Computed values

1. CaCdTe2 (I-42d), (103) surface: r2SCAN+rVV10 surface energy per unit area 0.4 J m⁻²
2. (010)-oriented orthorhombic Ca-Pt-In compound CaPtIn₂ surface (Cmcm, orthorhombic): r²SCAN surface energy per unit area 0.8 J m⁻²
3. rhombohedral K-Pt-Bi compound KPtBi₂ (R3m, rhombohedral): r²SCAN total magnetic moment per atom 0.0 μ_B/atom
4. rock-salt LuTe (Fm-3m): r²SCAN (remark: with spin-orbit coupling) energy relative to competing phases 92 meV/atom
5. monoclinic zirconium titanium carbide (ZrTiC) (C2/m, monoclinic), (311̄) slab: r²SCAN surface energy per unit area 1.9 J m⁻²
6. Cs2LiBiF6 (Fm-3m): r²SCAN G 14 GPa, modulus of elasticity in tension 37 GPa
7. tetragonal Cu₃SiO₄ (P4/n, tetragonal): r2SCANh E_form -1.4 eV atom⁻¹
8. tetragonal Ti₄GeSb₂ (I4/mcm, tetragonal): r²SCAN E_form -0.6 eV atom⁻¹